Computed values

[r2SCAN] CaAl₂Sb₂O₇ (space group R32, #155): computed minimum vertical gap between the valence and conduction bands = 3.91 eV, computed band gap with SOC = 3.65 eV